Simulation summary

*CF<sub>3</sub>CO → *CF<sub>2</sub>CO + *F over Ru(0001) | harmonic transition-state theory on RPBE//rev-vdW-DF2 | lg(k<sub>fwd</sub>/s⁻¹) at 200 °C 3.8 | lg(k<sub>fwd</sub>/s⁻¹) at 300 °C 5.4 | lg(k<sub>fwd</sub>/s⁻¹) at 400 °C 6.5 | base-10 logarithm of the per-site reverse rate constant in s⁻¹ at 300 °C and unit coverages 2.8
surface reaction cyclo[CH<sub>2</sub>CH<sub>2</sub>CH<sub>2</sub>CH<sub>2</sub>CHCH](ads) → cyclo[CH<sub>2</sub>CH<sub>2</sub>CH<sub>2</sub>CHCHCH](ads) + H(ads) on Mo(110) | harmonic transition-state theory on RPBE//rev-vdW-DF2 | lg(k<sub>fwd</sub>/s⁻¹) at 200 °C 10.8 | lg(k<sub>fwd</sub>/s⁻¹) at 300 °C 11.2 | lg(k<sub>fwd</sub>/s⁻¹) at 400 °C 11.5 | base-10 logarithm of the per-site reverse rate constant in s⁻¹ at 300 °C and unit coverages 7.4 | base-10 logarithm of the reactive sticking coefficient at 300 °C -3.3
reaction Ti(N(CH3)2)2* + H* → Ti(N(CH3)2)* + HN(CH3)2* on Si-terminated C54-TiSi2(111) | harmonic transition-state theory on optB88-vdW//rev-vdW-DF2 (remark: the same calculation in rev-vdW-DF2 missed its lab check on barriers; the saddle is only one stage's, and another may be higher; DFT didn't follow the whole path) | common logarithm of the rate constant of the forward reaction in s⁻¹ per site, at 200 °C and unit coverages 2.7 | common logarithm of the rate constant of the forward reaction in s⁻¹ per site, at 300 °C and unit coverages 4.7 | common logarithm of the rate constant of the forward reaction in s⁻¹ per site, at 400 °C and unit coverages 6.1 | base-10 logarithm of the per-site reverse rate constant in s⁻¹ at 300 °C and unit coverages 5.8
dissociation of SiIOC(CH<sub>3</sub>)(CHC(CH<sub>3</sub>)(O))* into acac* and SiI* on Si-terminated NiSi<sub>2</sub>(111), acac: acetylacetonate | harmonic transition-state theory on RPBE//rev-vdW-DF2 | lg(k<sub>fwd</sub>/s⁻¹) at 200 °C 4.0 | lg(k<sub>fwd</sub>/s⁻¹) at 300 °C 5.8 | lg(k<sub>fwd</sub>/s⁻¹) at 400 °C 7.0 | base-10 logarithm of the per-site reverse rate constant in s⁻¹ at 300 °C and unit coverages 6.1
the reaction NH* → H* + N* on Rh(111) precovered with 6.0 NH per nm², 1.01 nm² cell | harmonic transition-state theory on optB88-vdW//rev-vdW-DF2 (remark: the same calculation in rev-vdW-DF2 missed its lab check on clean surfaces' barriers; the layer rearranges into a higher form than its reference, and a lower one may exist) | lg(k<sub>fwd</sub>/s⁻¹) at 200 °C 2.0 | lg(k<sub>fwd</sub>/s⁻¹) at 300 °C 4.0 | lg(k<sub>fwd</sub>/s⁻¹) at 400 °C 5.4 | base-10 logarithm of the per-site reverse rate constant in s⁻¹ at 300 °C and unit coverages 4.1
elementary step SiF<sub>3</sub>* + * → SiF<sub>2</sub>* + F* on tetragonal MoSi<sub>2</sub>(112) with Si termination | harmonic transition-state theory on r2SCAN+rVV10//rev-vdW-DF2 (remark: the same calculation in rev-vdW-DF2 missed its lab check on barriers) | lg(k<sub>fwd</sub>/s⁻¹) at 200 °C 7.9 | lg(k<sub>fwd</sub>/s⁻¹) at 300 °C 8.7 | lg(k<sub>fwd</sub>/s⁻¹) at 400 °C 9.2 | base-10 logarithm of the per-site reverse rate constant in s⁻¹ at 300 °C and unit coverages 8.6
the reaction SiSiSi* → Si2* + Si* on Ir(111) | harmonic transition-state theory on rev-vdW-DF2 (remark: this method missed its lab check on barriers; an adsorbate's atoms are at most weakly bonded to each other; the barrier may be too low, as DFT didn't follow the whole path; a reactant or product has no intact minimum) | lg(k<sub>fwd</sub>/s⁻¹) at 200 °C 8.3 | lg(k<sub>fwd</sub>/s⁻¹) at 300 °C 9.0 | lg(k<sub>fwd</sub>/s⁻¹) at 400 °C 9.6
dissociation of adsorbed CH<sub>2</sub>C(NH<sub>2</sub>)NH<sub>2</sub> into adsorbed CH<sub>2</sub>C(NH)NH<sub>2</sub> and H on the Ni/Si-terminated NiSi(111) surface | harmonic transition-state theory on optB88-vdW//rev-vdW-DF2 (remark: the same calculation in rev-vdW-DF2 missed its lab check on barriers; the surface itself rearranges) | lg(k<sub>fwd</sub>/s⁻¹) at 200 °C 6.3 | lg(k<sub>fwd</sub>/s⁻¹) at 300 °C 7.4 | lg(k<sub>fwd</sub>/s⁻¹) at 400 °C 8.2 | base-10 logarithm of the per-site reverse rate constant in s⁻¹ at 300 °C and unit coverages 1.4 | base-10 logarithm of the reactive sticking coefficient at 300 °C 0.0
reaction of adsorbed AlH<sub>3</sub>F with adsorbed TiF<sub>3</sub> to give adsorbed TiHF<sub>3</sub> and adsorbed AlH<sub>2</sub>F on Al-terminated γ-TiAl(110) | harmonic transition-state theory on r2SCAN+rVV10//rev-vdW-DF2 (remark: the same calculation in rev-vdW-DF2 missed its lab check on barriers; a bond is so stretched that an adsorbate may be little more than its pieces; the energy of spin polarization is rev-vdW-DF2's; the barrier may be far too high, as the path may not begin at the reactant's lowest pose; the path may not begin at the reactant's pose; the slab's lower magnetic state isn't used) | common logarithm of the rate constant of the forward reaction in s⁻¹ per site, at 200 °C and unit coverages 6.0 | common logarithm of the rate constant of the forward reaction in s⁻¹ per site, at 300 °C and unit coverages 7.1 | common logarithm of the rate constant of the forward reaction in s⁻¹ per site, at 400 °C and unit coverages 7.9
step AlH(CH<sub>3</sub>)<sub>2</sub>I* + Cu* → Al(CH<sub>3</sub>)<sub>2</sub>I* + CuH* on the Al-terminated (001) facet of the θ phase of CuAl<sub>2</sub> | harmonic transition-state theory on optB88-vdW//rev-vdW-DF2 (remark: the same calculation in rev-vdW-DF2 missed its lab check on barriers; the surface itself rearranges; only an estimate, as no saddle converged) | common logarithm of the rate constant of the forward reaction in s⁻¹ per site, at 200 °C and unit coverages 1.3 | common logarithm of the rate constant of the forward reaction in s⁻¹ per site, at 300 °C and unit coverages 3.1 | common logarithm of the rate constant of the forward reaction in s⁻¹ per site, at 400 °C and unit coverages 4.3
the reaction Al(N(CH3)2)(acac)* → Al(acac)* + N(CH3)2* on Al/Sc-terminated Al3Sc(111), acac: acetylacetonate | harmonic transition-state theory on optB88-vdW//rev-vdW-DF2 (remark: the same calculation in rev-vdW-DF2 missed its lab check on barriers) | lg(k<sub>fwd</sub>/s⁻¹) at 200 °C 1.6 | lg(k<sub>fwd</sub>/s⁻¹) at 300 °C 3.6 | lg(k<sub>fwd</sub>/s⁻¹) at 400 °C 5.0 | base-10 logarithm of the per-site reverse rate constant in s⁻¹ at 300 °C and unit coverages 7.9
loss of one H atom from adsorbed CH<sub>3</sub>O to the surface, forming HCHO* and H*, on Si-terminated TaSi<sub>2</sub>(10-12) | harmonic transition-state theory on RPBE//rev-vdW-DF2 | lg(k<sub>fwd</sub>/s⁻¹) at 200 °C -3.2 | lg(k<sub>fwd</sub>/s⁻¹) at 300 °C -0.5 | lg(k<sub>fwd</sub>/s⁻¹) at 400 °C 1.5
reaction SiC* → C* + Si* on Ni-terminated δ-Ni2Si(100) (axes b < a < c) | harmonic transition-state theory on RPBE//rev-vdW-DF2 (remark: the surface itself rearranges) | lg(k<sub>fwd</sub>/s⁻¹) at 200 °C 9.1 | lg(k<sub>fwd</sub>/s⁻¹) at 300 °C 9.8 | lg(k<sub>fwd</sub>/s⁻¹) at 400 °C 10.2 | base-10 logarithm of the per-site reverse rate constant in s⁻¹ at 300 °C and unit coverages 8.6
the reaction CH3Cl* → CH3* + Cl* on Co/Si-terminated CoSi2(110) | harmonic transition-state theory on RPBE//rev-vdW-DF2 | lg(k<sub>fwd</sub>/s⁻¹) at 200 °C 1.0 | lg(k<sub>fwd</sub>/s⁻¹) at 300 °C 3.2 | lg(k<sub>fwd</sub>/s⁻¹) at 400 °C 4.7 | base-10 logarithm of the per-site reverse rate constant in s⁻¹ at 300 °C and unit coverages -5.6 | base-10 logarithm of the reactive sticking coefficient at 300 °C -12.2